Simulation summary

NH-precovered Ru(0001) (9.8 NH per nm²) with adsorbed NH₂, 1.02 nm² of surface per periodic cell by rev-vdW-DF2 (remark: the layer rearranges into a higher form than its reference, and a lower one may exist) → nearest-neighbour N_ads–Ru_surf distance 2.11 Å, N–H bond length in the adsorbate 1.02 Å